Compound & Symmetry & System & Method & Result & experiment \\
\hline
Rb$_2$(IO$_3$)(NO$_3$) & Cm, #8 & - & r²SCAN+rVV10 & theoretical density 3.99 g/cm^3; energy relative to competing phases 24 meV atom⁻¹ & - \\
SrS$_3$O$_{10}$ & P1, #1 & - & r²SCAN+rVV10 & theoretical density 2.78 g/cm^3; energy relative to competing phases 26 meV atom⁻¹; cohesive energy of the solid 4.58 eV atom⁻¹ & - \\
Li2SiF6 & P321 & - & DFT (r2SCAN) & magnetic moment per atom 0.00 μB per atom & - \\
LuGeTe$_4$ & Cmcm, #63 & - & r²SCAN+D4, for the best-conducting or the mean polarisation & lowest plasmon energy for the most conductive or the average polarisation 2.30 eV & - \\
HgTaS2 & P-6m2 & - & DFT (LDA) & theoretical density 9.38 g/cm^3; electronic density of states at the Fermi level N(E$_F$) 0.49 per eV per atom & - \\
ScWC2 & P63/mmc & - & DFT-PBEsol & ω$_{ln}$ 17.9 meV; defect-free London length λ$_L$ 80 nm; clean-limit coherence length 3 nm; superconducting gap variation over the Fermi surface 27 %; λ × mean-squared phonon energy 2568 meV² & - \\
intermetallic SrCa$_2$Rh & Pnma, #62 & - & DFT (r2SCAN) & cell volume per atom 31.6 Å³/atom & - \\
CsCON & R3c, #161 & no spin & DFT (r2SCAN) & cell volume per atom 19.8 Å³/atom & - \\
Nb$_{10}$O$_{23}$I$_4$ & Cmm2, #35 & - & r²SCAN+rVV10 & enthalpy of formation -2.60 eV atom⁻¹ & - \\
rhombohedral Bi$_2$Te$_3$ & R$\bar{3}$m, #166 & - & r²SCAN+rVV10 & calculated E$_g$^dir 0.70 eV & smallest direct gap 0.18 eV \\
CaLa$_3$P$_2$Te$_2$ & R$\bar{3}$m, #166 & - & DFT (r2SCAN) & theoretical density 5.29 g/cm^3; energy relative to competing phases 5 meV atom⁻¹; cohesive energy of the solid 5.05 eV atom⁻¹; electronic density of states at the Fermi level N(E$_F$) 0.20 per eV per atom & - \\
NaBeP (sodium beryllium phosphide) & C2/m, #12 & - & hybrid DFT (HSE06) & calculated E$_g$^dir 2.50 eV; theoretical density 1.87 g/cm^3; energy relative to competing phases 107 meV atom⁻¹ & - \\
K$_3$P$_4$F$_3$ & P2/m, #10 & - & an independent-particle absorption spectrum (r²SCAN+rVV10, shifted to HSE06's gap) & Δn at 589 nm 1.051; refractive index n (λ = 589 nm) 2.64; calculated optical absorption edge minus bandgap 0.22 eV & - \\
MoO$_3$ (molybdenum oxide) & Cc, #9 & - & DFT (r2SCAN) & magnetic moment per atom 0.00 μB per atom & - \\
BiSbOS$_2$ & P4/nmm, #129 & - & hybrid DFT (HSE06) & calculated bandgap energy 0.48 eV & - \\
NH$_4$AgMoS$_4$ & I$\bar{4}$, #82 & - & hybrid DFT (HSE06) & calculated E$_g$^dir 2.34 eV & - \\